Calculated properties

1. In₃MgBa₂ [Cm, #8]: DFT (r2SCAN) volume 33.1 Å^3/atom
2. Sn₂CaGeTe₄ [P2/m, #10]: r²SCAN+rVV10 volume 30.7 Å^3/atom